Calculated properties

Compound & Case & Functional & Remark & Result \\
\hline
α-cristobalite SiO$_{2}$(101) with 4.9 ≡Si-OH per nm² (one OH per surface Si bearing it) & etch step (*O)3Si(OH) + HCl(g) + H2O(g) → (*O)3SiCl + H2O(g) + H2O(g) (HCl replacing OH, with H2O as the proton's relay), 1.63 nm² cell & r2SCAN+rVV10 & the saddle covers only a later part of the step & Si-Cl separation at the saddle point (bond formed in the reaction) 2.10 Å; O-H distance at the transition state (a bond that the reaction forms, shorter of two) 0.97 Å; O-H distance at the transition state (a bond that the reaction forms, longer of two) 0.98 Å; interatomic Cl-H distance in the activated complex (bond cleaved by the reaction) 3.02 Å; interatomic O-H distance in the activated complex (bond cleaved by the reaction) 1.79 Å; interatomic Si-O distance in the activated complex (bond cleaved by the reaction) 2.38 Å \\
Cl-terminated Si(100)-(2×1), one Cl per dimer atom & etch step (*Si)SiCl3 + Cl(g) → *Si• + SiCl4(g) (Cl• breaking the last Si-Si back bond; once the site has reacted with 2 Cl2; Ge in place of one of the site's Si neighbours), 1.18 nm² cell & r2SCAN+rVV10 & includes the strain of a crowded layer & Si-Cl separation at the saddle point (bond formed in the reaction) 2.93 Å; Si-Si interatomic distance at the saddle point, a bond the reaction breaks 2.63 Å; ν$_{imag}$ of the transition state (lower bound) 262 cm⁻¹ \\